Calculated properties

CsKZn2As2 in P-3m1, No. 164 by PET-OMat-S (machine-learned potential) -> lowest optical phonon at the zone centre (negative if imaginary) 41.45 cm⁻¹
Ta3As2 in P4/m, No. 83 by SevenNet-l3i5 (machine-learned potential) -> lowest optical phonon at the zone centre (negative if imaginary) 28.26 cm⁻¹
PtCo3 in Imm2, No. 44 by PBEsol -> lowest optical phonon at the zone centre (negative if imaginary) 131.4 cm⁻¹
ZrMoNi2Ge4 in P4mm, No. 99 by SevenNet-l3i5 (machine-learned potential) (remark: doubtful: it relaxed to a cell whose proportions differ from the given one's by over 8%) -> lowest optical phonon at the zone centre (negative if imaginary) 77.61 cm⁻¹